First-principles data

Within PBE0-D3(BJ) on r2SCAN+rVV10 geometries, the reaction Si-Si + H2S → Si-SH + H-Si of one molecule with one Si-Si bond in hydrogenated amorphous silicon carbide (SiC:H) with 42% H (modelled as Si40C44H60) (at one 2.39 Å bond picked for a low product, with the attacked Si bonded to 2 C and 2 Si, and the leaving Si to 1 H, 2 C and 1 Si at angles of 98°, 116° and 116° to the bond) (remark: not checked against measurements; the glass is a bond-switching model) is found to have an energy of the molecule beside the bond before it reacts (relative to the free gas and the empty glass) of 0.09 eV.

The reaction Ge-Ge + H2S → Ge-SH + H-Ge of one molecule with one Ge-Ge bond in amorphous-phase GeSe (at one 2.5 Å bond picked for a low product and as typical, with the attacked Ge bonded to 3 Se and 1 Ge, and the leaving Ge to 4 Ge at angles of 82°, 107° and 112° to the bond) was studied in r2SCAN+rVV10 (remark: not checked against measurements; a learned potential made the glass), where its energy of the molecule beside the bond before it reacts (relative to the free gas and the empty glass) equals 0.96 eV.

Within rev-vdW-DF2 on r2SCAN+rVV10 geometries, the reaction Si-C + H2S → Si-SH + H-C of one molecule with one Si-C bond in bridged organosilica glass (SiCOH) with 25% CH₂ and 75% O bridges (simulated as Si₃₂C₁₆O₄₈H₃₂) (a single 1.9 Å bond, picked for its low product energy, between the attacked Si (bound to 1 O, 3 C) and the leaving C (bound to 2 H, 2 Si, angles to the bond 108°, 109°, 117°)) (remark: not checked against measurements; the glass is a bond-switching model) is found to have an energy of the molecule beside the bond before it reacts (relative to the free gas and the empty glass) of -0.01 eV.

The reaction Ta-O + HCl → Ta-Cl + H-O of one molecule with one Ta-O bond in amorphous-phase Ta₂O₅ (attack on the Ta of an TaO5 unit at one 2.01 Å bond chosen for a low saddle point, leaving O shared by 3 Ta at 100° and 141° to that bond) was studied in r2SCAN on r2SCAN+rVV10 geometries (remark: not checked against measurements; a learned potential made the glass; the search is unsure in glasses with a metal), where its energy of the molecule beside the bond before it reacts (relative to the free gas and the empty glass) equals 0.41 eV.

Within r2SCAN+rVV10, the reaction La-O + H2 → La-H + H-O of one molecule with one La-O bond in amorphous-phase La₂Si₂O₇ (single representative site, r(La–O) = 2.43 Å, 8 O on the attacked La, 1 Si + 2 La on the leaving O, angles to the bond 108°/157°) (remark: not checked against measurements; a learned potential made the glass; the search is unsure in glasses with a metal) is found to have an energy of the molecule beside the bond before it reacts (relative to the free gas and the empty glass) of 0.23 eV.

Within rev-vdW-DF2 on r2SCAN+rVV10 geometries, the reaction P=O + H2 → P(H)-OH of one molecule with one P=O bond in borophosphosilicate glass with three B and two P to 14 Si (modelled as Si28B6P4O75) (at one 1.46 Å bond picked for a low transition state, with the attacked P bonded to O at 1.46, O at 1.56, O at 1.57 and O at 1.58 Å, and the double bond's O to 1 P) (remark: not checked against measurements; the glass is a bond-switching model) is found to have an energy of the molecule beside the bond before it reacts (relative to the free gas and the empty glass) of 0.28 eV.

The reaction Al-O + HF → Al-F + H-O of one molecule with one Al-O bond in amorphous-phase MgAl₂O₄ (one site chosen for a low-lying TS, bond length 1.84 Å, attacked Al neighbors: 5 O, leaving O neighbors: 2 Al + 1 Mg, angles to the bond: 94°, 141°) was studied in r2SCAN on r2SCAN+rVV10 geometries (remark: not checked against measurements; a learned potential made the glass; the search is unsure in glasses with a metal), where its energy of the molecule beside the bond before it reacts (relative to the free gas and the empty glass) equals -0.37 eV.

Within r2SCAN on r2SCAN+rVV10 geometries, the reaction Si-Si + NH3 → Si-NH2 + H-Si of one molecule with one Si-Si bond in Si₄₀O₇₀ model of amorphous SiOₓ with x = 1.75 (one site selected for a low-lying transition state, d(Si–Si) = 2.37 Å, attacked Si with 2 O and 2 Si neighbors, leaving Si with 3 O and 1 Si, ∠ at the latter = 103°, 112° and 117° from this bond) (remark: not checked against measurements; the glass is a bond-switching model) is found to have an energy of the molecule beside the bond before it reacts (relative to the free gas and the empty glass) of -0.21 eV.

Within r2SCAN on r2SCAN+rVV10 geometries, the reaction Se-Se + H2O → Se-OH + H-Se of one molecule with one Se-Se bond in amorphous-phase As₂Se₃ (chosen typical bond 2.31 Å, attacked Se 1×Se + 1×As, leaving Se 1×Se + 1×As at 103° to the bond) (remark: not checked against measurements; a learned potential made the glass) is found to have an energy of the molecule beside the bond before it reacts (relative to the free gas and the empty glass) of -0.35 eV.

The reaction Ti-O + NH3 → Ti-NH2 + H-O of one molecule with one Ti-O bond in amorphous SrTiO3 (at one 1.98 Å bond picked for a low transition state and for a low product, with the attacked Ti bonded to 5 O, and the leaving O to 3 Ti and 1 Sr at angles of 96°, 107° and 156° to the bond) was studied in r2SCAN+rVV10 (remark: not checked against measurements; a learned potential made the glass; other bonds change too; the search is unsure in glasses with a metal), where its energy of the molecule beside the bond before it reacts (relative to the free gas and the empty glass) equals -0.05 eV.

The reaction Zn-O + NH3 → Zn-NH2 + H-O of one molecule with one Zn-O bond in amorphous-phase ZnSnO₃ (one site chosen for a low-lying TS, bond length 1.92 Å, attacked Zn neighbors: 4 O, leaving O neighbors: 2 Zn + 1 Sn, angles to the bond: 123°, 125°) was studied in PBE0-D3(BJ) on r2SCAN+rVV10 geometries (remark: not checked against measurements; a learned potential made the glass; other bonds change too; the search is unsure in glasses with a metal), where its energy of the molecule beside the bond before it reacts (relative to the free gas and the empty glass) equals 0.19 eV.

Within PBE0-D3(BJ) on r2SCAN+rVV10 geometries, the reaction Si-N + CH3OH → Si-OCH3 + H-N of one molecule with one Si-N bond in amorphous Si2N2O (at one 1.72 Å bond picked for a low transition state, with the attacked Si bonded to 1 O and 3 N, and the leaving N to 3 Si at angles of 87° and 122° to the bond) (remark: not checked against measurements; a learned potential made the glass) is found to have an energy of the molecule beside the bond before it reacts (relative to the free gas and the empty glass) of -0.18 eV.

The reaction Zr-O + NH3 → Zr-NH2 + H-O of one molecule with one Zr-O bond in amorphous-phase ZrSiO₄ (single representative site, r(Zr–O) = 2.24 Å, 6 O on the attacked Zr, 1 Si + 2 Zr on the leaving O, angles to the bond 106°/129°) was studied in PBE0-D3(BJ) on r2SCAN+rVV10 geometries (remark: not checked against measurements; a learned potential made the glass; other bonds change too; the search is unsure in glasses with a metal), where its energy of the molecule beside the bond before it reacts (relative to the free gas and the empty glass) equals -1.11 eV.

Within r2SCAN+rVV10, the reaction Nb-O + H2 → Nb-H + H-O of one molecule with one Nb-O bond in amorphous-phase Nb₂O₅ (at one 1.88 Å bond selected for low transition-state and product energies, attacked Nb coordinated by 5 O, leaving O by 2 Nb, Nb–O–Nb angle 99°) (remark: not checked against measurements; a learned potential made the glass; the search is unsure in glasses with a metal) is found to have an energy of the molecule beside the bond before it reacts (relative to the free gas and the empty glass) of 0.48 eV.

Within r2SCAN on r2SCAN+rVV10 geometries, the reaction Si-O + HBr → Si-Br + H-O of one molecule with one Si-O bond in hydrogen-free a-SiOC containing 9 at.% carbon (Si₄₂C₁₀O₆₄ cell) (one bond chosen for product stability, 1.67 Å long, coordination 4 O at the attacked Si and 2 Si at the leaving O, angle at that O 133°) (remark: not checked against measurements; the glass is a bond-switching model) is found to have an energy of the molecule beside the bond before it reacts (relative to the free gas and the empty glass) of -0.26 eV.

The reaction Si-O + H2S → Si-SH + H-O of one molecule with one Si-O bond in porous organosilicate glass (SiCOH) with two methyl groups to three Si (modelled as Si27C18O45H54) (at one 1.63 Å bond picked for a low product, with the attacked Si bonded to 3 O and 1 C, and the leaving O to 2 Si at an angle of 151° to the bond) was studied in r2SCAN on r2SCAN+rVV10 geometries (remark: not checked against measurements; the glass is a bond-switching model), where its energy of the molecule beside the bond before it reacts (relative to the free gas and the empty glass) equals -0.19 eV.